{"compound": "AuGaSe2", "space_group": "I-42m", "system": "(101) surface, 10.3 Å film", "method": "DFT-HSE06", "ionization potential [eV]": 6.49}
{"compound": "VP2S6", "space_group": "#146", "method": "r²SCAN+rVV10", "formation energy [eV/atom]": -0.57}
{"compound": "(110) In3P2Sb surface", "space_group": "#36", "system": "film thickness 12.7 Å", "method": "DFT-HSE06", "calculated band gap [eV]": 1.59}
{"compound": "TaNi2Al", "system": "thin (110)-oriented layer, slab thickness of about 13 Å", "method": "DFT-HSE06", "work function [eV]": 4.48}
{"compound": "Pd3Pt5Si2Ge6", "space_group": "#6", "method": "EV93", "density of states within about 0.4 eV of the Fermi level [states/eV per atom]": 0.282}
{"compound": "AgGaTe2", "space_group": "R3m", "system": "S substituting for Te (next to 1 Ag and 3 Ga), 1 in 14", "method": "DFT-r2SCAN", "density of states within about 0.4 eV of the Fermi level [states/eV per atom]": 0.256}
{"compound": "La2InGa", "space_group": "Fm-3m", "system": "(110) surface, 8.1 Å film", "method": "r²SCAN+D3(BJ)-ATM", "density of states within about 0.2 eV of the Fermi level [states/eV per atom]": 1.140}
{"compound": "ZrAuCu", "space_group": "P-6m2", "system": "(11-20) surface, 11.2 Å film", "method": "MACE-MPA-0 (machine-learned potential)", "surface energy [J/m2]": 1.54}
{"compound": "V3Pd2", "space_group": "#139", "system": "neutral Pd vacancy (Vac_Pd), simulation box of 25 atoms", "method": "AM05", "density of states within about 0.4 eV of the Fermi level [states/eV per atom]": 0.962}
{"compound": "CsKO", "space_group": "#12", "method": "DFT-PBEsol", "lowest optical phonon at the zone centre (negative if imaginary) [cm⁻¹]": 47.27}
{"compound": "TaNbCr4", "space_group": "#119", "method": "PET-OMat-S (machine-learned potential)", "energy of mixing from TaCr2 and NbCr2 in the Fd-3m structure [meV/atom]": -1.238}
{"compound": "ferroelectric LiNbO3", "space_group": "R3c", "system": "Si substituting for Li, 1 in 8", "method": "DFT-PBEsol", "remark": "doubtful", "substitution energy [eV]": 2.28}